Q: What does PET-MAD-S 1.6 (machine-learned potential) give for Al5 V1 (space group R-3c, rhombohedral)?
A: The bulk modulus is 106 GPa.

Task: estimate the r2SCAN result for In2AsSb (space group P-4m2) (on the lattice of In2PSb).
Answer: bulk modulus 63 GPa

Q: What does PET-OMat-S (machine-learned potential) give for Cd3 In1 (space group Pm-3m, cubic) (on the lattice of Ag3In)?
A: The bulk modulus is 133 GPa.

Q: What does PET-OMat-S (machine-learned potential) give for Mo2 N3 W1 (space group P-6m2, hexagonal)?
A: The bulk modulus is 348 GPa.

Q: What does r2SCAN give for W (space group Im-3m, cubic)?
A: The bulk modulus is 332 GPa.
When it is measured, the bulk modulus is 300 GPa (bcc, single crystal, 298 K, derived from measured single-crystal elastic constants).

Task: estimate the PBEsol result for zinc-blende Si0.5Ge0.5.
Answer: bulk modulus 82 GPa

Task: estimate the MACE-MPA-0 (machine-learned potential) result for Al2 Sc1 (space group Fd-3m, cubic) (on the lattice of ErAl2).
Answer: bulk modulus 60 GPa

Task: estimate the PET-MAD-S 1.6 (machine-learned potential) result for ordered Hf0.75Zr0.25N (space group Cmmm, orthorhombic).
Answer: bulk modulus 223 GPa

Task: estimate the MACE-MPA-0 (machine-learned potential) result for Ni4 O8 Si1 Ti1 (space group F-43m, cubic).
Answer: bulk modulus 174 GPa

Q: What does r2SCAN give for L12 CoNi3?
A: The bulk modulus is 225 GPa.

Task: estimate the r2SCAN result for In2ScLaO6 (space group P-6m2).
Answer: bulk modulus 136 GPa

Task: estimate the PET-MAD-S 1.6 (machine-learned potential) result for ordered Ba0.5Ca0.5PdSi (space group Pmm2, orthorhombic).
Answer: bulk modulus 72 GPa

Task: estimate the PET-MAD-S 1.6 (machine-learned potential) result for As1 Ca4 Nb1 S8 (space group C2/m, monoclinic).
Answer: bulk modulus 57 GPa

Q: What does LDA give for B1 K1 Li2 N2 (space group I4/mmm, tetragonal)?
A: The bulk modulus is 67 GPa.

Task: estimate the EAM (force field) result for Au1 Pt1 (space group Pm-3m, cubic).
Answer: bulk modulus 226 GPa

Q: What does PET-OMat-S (machine-learned potential) give for ordered PdGe0.5Si0.5 (space group Pmc21, orthorhombic)?
A: The bulk modulus is 133 GPa.